First-principles data

monoclinic Hg6S4SeTe (Cm) was studied in Stillinger-Weber (force field), where its wavenumber of the lowest-lying optical phonon at the Brillouin zone centre (negative if imaginary) equals 39.49 cm-1.

Within HSE06+D3(BJ), triclinic C3H6Cl6Si3 (P-1) (under an applied pressure of 1 GPa) (remark: doubtful: the cell isn't fully relaxed) is found to have a wavenumber of the lowest-lying optical phonon at the Brillouin zone centre (negative if imaginary) of 47.84 cm-1.

Within PET-OMat-S (machine-learned potential), monoclinic Ta3Hf2Si4 (P21/c) is found to have a wavenumber of the lowest-lying optical phonon at the Brillouin zone centre (negative if imaginary) of 95.61 cm-1.

orthorhombic Co4Hf3Ge4 (Immm) was studied in PET-OMat-S (machine-learned potential), where its wavenumber of the lowest-lying optical phonon at the Brillouin zone centre (negative if imaginary) equals 83.21 cm-1.

Within PBEsol, cubic CoAu7 (Fm-3m) (remark: not the ground state) is found to have a wavenumber of the lowest-lying optical phonon at the Brillouin zone centre (negative if imaginary) of 39.23 cm-1.

Within MACE-MPA-0 (machine-learned potential), trigonal W6Zr7O30 (P3) is found to have a wavenumber of the lowest-lying optical phonon at the Brillouin zone centre (negative if imaginary) of -32.72 cm-1.

hexagonal NiCaSi2 (P63/mmc) was studied in HISS, where its wavenumber of the lowest-lying optical phonon at the Brillouin zone centre (negative if imaginary) equals 83.26 cm-1.

Within SevenNet-0 (machine-learned potential), tetragonal CuNiCo5 (I4mm) is found to have a wavenumber of the lowest-lying optical phonon at the Brillouin zone centre (negative if imaginary) of 68.89 cm-1.

rhombohedral SnMg7O8 (R-3m) was studied in MACE-MPA-0 (machine-learned potential), where its wavenumber of the lowest-lying optical phonon at the Brillouin zone centre (negative if imaginary) equals -68.78 cm-1.

tetragonal CuMo2Nb3 (P4/mmm) was studied in HISS, where its wavenumber of the lowest-lying optical phonon at the Brillouin zone centre (negative if imaginary) equals 65.66 cm-1.

Within MACE-MPA-0 (machine-learned potential), orthorhombic ordered K0.5Na2.5As (Immm) is found to have a wavenumber of the lowest-lying optical phonon at the Brillouin zone centre (negative if imaginary) of 51.74 cm-1.

rhombohedral Zn5Sn2S7 (R3m) was studied in PET-OMAD-S (machine-learned potential), where its wavenumber of the lowest-lying optical phonon at the Brillouin zone centre (negative if imaginary) equals -33.93 cm-1.

Within rev-vdW-DF2, hexagonal TlBa2PCl2 (P-6m2) (under uniaxial strain of -2.25% in the [1-100] direction) is found to have a wavenumber of the lowest-lying optical phonon at the Brillouin zone centre (negative if imaginary) of 24.30 cm-1.

cubic PbSn3Au2 (Pn-3m) was studied in PBEsol, where its wavenumber of the lowest-lying optical phonon at the Brillouin zone centre (negative if imaginary) equals 30.03 cm-1.

Within PET-OMat-S (machine-learned potential), rhombohedral Pd2Pt7La3 (R-3m) is found to have a wavenumber of the lowest-lying optical phonon at the Brillouin zone centre (negative if imaginary) of 48.67 cm-1.

Within PBEsol, trigonal Cu2Ni3Co (P-3m1) is found to have a wavenumber of the lowest-lying optical phonon at the Brillouin zone centre (negative if imaginary) of 114.5 cm-1.

Y4CuZnGa2 (R-3m) was studied in PET-OMat-S (machine-learned potential), where its wavenumber of the lowest-lying optical phonon at the Brillouin zone centre (negative if imaginary) equals 57.22 cm-1.

HfZrOsCo (F-43m) was studied in MACE-MPA-0 (machine-learned potential), where its wavenumber of the lowest-lying optical phonon at the Brillouin zone centre (negative if imaginary) equals 130.8 cm-1.

Within MEAM (force field), tetragonal Co3Ni (P4/mmm) is found to have a wavenumber of the lowest-lying optical phonon at the Brillouin zone centre (negative if imaginary) of 111.9 cm-1.

Within PBEsol, tetragonal Hf2Mn2CSi2 (I4/mmm) is found to have a wavenumber of the lowest-lying optical phonon at the Brillouin zone centre (negative if imaginary) of 99.26 cm-1.

Within PBEsol, monoclinic HfLi2K2Te4 (C2/m) is found to have a wavenumber of the lowest-lying optical phonon at the Brillouin zone centre (negative if imaginary) of 41.41 cm-1.

Within PET-OMAD-S (machine-learned potential), Pd5InSb (P4/mmm) is found to have a wavenumber of the lowest-lying optical phonon at the Brillouin zone centre (negative if imaginary) of 94.53 cm-1.

AgCuHgPbS4 (I-4) was studied in PET-OMAD-S (machine-learned potential), where its wavenumber of the lowest-lying optical phonon at the Brillouin zone centre (negative if imaginary) equals 35.96 cm-1.

Within HSE06, tetragonal RhSc2Mg (P4/mmm) is found to have a wavenumber of the lowest-lying optical phonon at the Brillouin zone centre (negative if imaginary) of 130.8 cm-1.